First-principles data

## N-doped TiSi(010)/Si(110) interface (N on Si site), 0.8×10¹⁴ per cm²
r²SCAN results
remark: another sort of site lies lower; a nearly equal site gives another shift; an idealized interface; this method failed its lab check
ΔΦ_Bn (doped − undoped): 0.21 eV

## amorphous MgO on InSb
r²SCAN with hybrid band edges results
remark: a learned potential made the glass; this method failed its lab check
conduction-edge offset (MgO relative to InSb): 2.729 eV
valence-edge offset (barrier for holes): 2.915 eV

## Ag(001)/RuO2(100) (rutile structure) interface
r²SCAN+rVV10 results
ideal work of separation: 1.19 J m-2
work of adhesion W_ad (at most 2γ_metal): 1.19 J m-2
Young–Dupré contact angle: 94 °
interlayer distance at the interface: 1.82 Å

## film of fcc Cu(110) on cubic HfO2(110)
r²SCAN+rVV10 with HSE06 band edges results
remark: this method failed a lab check: a barrier's change between two metals on one substrate
E_c − E_F at the interface: 1.71 eV
E_F − E_v at the interface: 3.72 eV

## orthorhombic BiVO4(010) on top of ilmenite-type CaSnO3(0001)
r²SCAN+rVV10 with HSE06 band edges results
band offset VBM(BiVO4) − VBM(CaSnO3): -2.18 eV
band offset CBM(BiVO4) − CBM(CaSnO3): -3.44 eV

## AlGaN (Al content 18.75%)/InAlN (In content 12.5%) heterojunction, coherently strained to (0001)-oriented AlN
HSE06 + SOC results
remark: this method failed a lab check: barrier for holes
band offset VBM(Al0.1875Ga0.8125N) − VBM(In0.125Al0.875N): 0.404 eV

## Cmcm TaB(010) on F-43m CdSe(110)
r²SCAN+rVV10 results
remark: this method failed a lab check: work of separation
ideal work of separation: 2.43 J m-2

## orthorhombic CrB(111) grown on triclinic Mg2V2O7(001)
r²SCAN+rVV10 results
remark: this method failed a lab check: work of separation
ideal work of separation: 0.78 J m-2